Computed values

Crystal	Space group	Case	Theory	Remark	Result
Ni₃Zr₂	Cmce, No. 64	-	PBEsol	-	atomic volume 14.9 Å³ per atom
Ba₈SiGeBr₈	P1̄, No. 2	-	PBEsol+D3(BJ)	doubtful: it includes the strain energy of another functional's geometry	E_f -1.79 eV/atom
Ru₃Ba₄O₁₀	Cmce, No. 64	N(O) center (site 1 of 4), 1 in 20	PBEsol	doubtful	ΔE_sub 1.99 eV
HfScGe₄(010) surface	Amm2, No. 38	11.4 Å film	r2SCAN	-	surface energy 1.63 J/m2
Ni₂CoB	Cmcm, No. 63	-	r2SCAN	doubtful: it includes the strain energy of another functional's geometry	E_f -0.15 eV/atom
VMnMgP₂O₈F₂	P1̄, No. 2	Vac(F)⁰ center, 30-atom cell, from the pure elements	HSE06	doubtful: it includes the strain energy of another functional's geometry	ΔE_f 3.74 eV
LiRaAgAs2	I-4m2	neutral Ra vacancy, 25-atom cell, from the pure elements	TPSS	doubtful: it includes the strain energy of another functional's geometry	ΔE_f 3.18 eV
MnYCsBr₆(112̄0) surface	P312, No. 149	7.0 Å film	HISS	-	E_vac − E_CBM 2.60 eV
In₂ZnPdPt₂Hf₃	-	(010)-cut slab, about 13 Å thick ({10-10} on the underlying hexagonal axes), with Tl for the outermost In	PBEsol	-	electronic DOS in a window of about ±0.2 eV centered on the Fermi energy 0.680 states/eV per atom
PtSbSe(112̄0) surface	P3m1, No. 156	7.8 Å film	PBEsol	-	vacuum work function 4.75 eV
In₂AgMnSe₃S	Cm, No. 8	-	PBEsol	-	electronic DOS in a window of about ±0.4 eV centered on the Fermi energy 0.310 states/eV per atom; spin polarisation near the Fermi level -53.56 %; largest on-site spin moment 3.796 μB; mixing energy relative to MnAgIn₂Se₄ and MnAgIn₂S₄ in the I4̄2m structure 0.934 meV atom⁻¹
W₄Zn₃MgO₁₆	P2, No. 3	N(O) center (site 8 of 8), 1 in 32	PBEsol	-	total spin moment per cell 1 μB; largest on-site spin moment 0.527 μB
CoMoNb₂	Fm3̄m, No. 225	Cr(Nb) center, 1 in 16	PBEsol	-	electronic DOS in a window of about ±0.4 eV centered on the Fermi energy 0.824 states/eV per atom; spin polarisation near the Fermi level 24.80 %; total spin moment per cell 9.687 μB; largest on-site spin moment 1.915 μB
Mg2PdSn2	I41/amd	-	r2SCAN	-	electronic DOS in a window of about ±0.2 eV centered on the Fermi energy 0.200 states/eV per atom
TiWC₂	Pmm2, No. 25	V(C)⁰ center (next to 4 Ti and 2 W), 32-atom cell	PBEsol	-	electronic DOS in a window of about ±0.4 eV centered on the Fermi energy 0.731 states/eV per atom
Sn₃Mg₆Ba₂	P31m, No. 157	-	PBEsol	-	electronic DOS in a window of about ±0.4 eV centered on the Fermi energy 0.381 states/eV per atom
Rh2NiAl3	P4/mmm	-	r2SCAN	-	electronic DOS in a window of about ±0.2 eV centered on the Fermi energy 0.393 states/eV per atom
La2IrGe3	Fmmm	Fe substituting for Ir, 1 in 4	PBEsol	-	ΔE_sub 1.28 eV
CuPd₃Y₄	Pmm2, No. 25	Pdᵢ⁰ center, 32-atom cell, from the pure elements	PET-MAD-S 1.6 (machine-learned potential)	-	ΔE_f -0.33 eV
Ta₂FeBa₃O₉	P3̄m1, No. 164	-	PBEsol+SOC	-	magnetic moment 0.27 μB/atom
MnAl (manganese aluminum)	Pm3̄m, No. 221	(110) surface, 18.5 Å film	LDA (VWN)	doubtful: it includes the strain energy of another functional's geometry	surface energy 2.30 J/m2
SnTiZr	P4/nmm, No. 129	-	r2SCAN	-	electronic DOS in a window of about ±0.4 eV centered on the Fermi energy 0.881 states/eV per atom
Sn₂GaIn₆(100) surface	C2/m, No. 12	6.2 Å film	HSE06	-	calculated VBM–CBM gap 0.00 eV
Pb4S2SeTe	C2/m	(100) surface, 21.1 Å film	r2SCAN	-	⟨d_NN⟩ 2.883 Å; vertical distance between the film's topmost and bottommost nuclei 20.99 Å; smallest interatomic separation 2.599 Å